tetragonal Cr3Ni12In in No. 123 by r2SCAN => NN Cr–Ni separation 2.47 Å, shortest Ni–Ni bond length 2.47 Å, NN Ni–In separation 2.53 Å